| compound | system | method | remark | indium-115 quadrupolar coupling C_Q [MHz] |
|---|---|---|---|---|
| a-InGaZnO4 cooled at a rate of 3 × 10¹² K/s | In atom (bonded to 5 O; 3.28 Å from the defect) at an O vacancy (charge +2; the missing O was bonded to 1 Ga and 2 Zn; nearest metals Ga at 2.0 Å, Zn at 2.1 Å, Zn at 2.7 Å, Ga at 3.1 Å and Ga at 3.1 Å) | LAK on r²SCAN geometries | such values missed their lab check, which had only other elements; a learned potential made the glass; the structure isn't a minimum in HSE06; includes a lasting rearrangement of the glass | 408 |